DFT results

We ran PBEsol on ZnMgSi2As4 (space group No. 7) and found that its atomic volume is 22.4 Å³/atom.

When Pd2PtHf (space group No. 123) is calculated with vdW-DF2, the atomic volume is 17.5 Å³/atom.

We ran PBEsol on InB4Sb5 (space group No. 44) and found that its atomic volume is 20.3 Å³/atom.

When AuBiS2 (space group R-3m) is calculated with r²SCAN, the atomic volume is 28.6 Å³/atom.